Computed values

AlMe3 adsorbed on α-quartz SiO2(0001) with 9.7 geminal silanols per nm², adsorbed as the whole molecule, 0.70 per square nanometre by CCSD(T)-corrected RPA+rSE//r²SCAN+rVV10 (remark: not checked against measurements; counts from the monomer, though the vapour can be largely dimers) => E_ad (negative values indicate attraction to the surface) -0.89 eV
atomic O/Al(111), clean surface, 0.91 adsorbates per nm² by r²SCAN+rVV10 (remark: this method missed its lab check) => E_ad (negative values indicate attraction to the surface) -7.48 eV, adsorption energy relative to ½ O2 -4.65 eV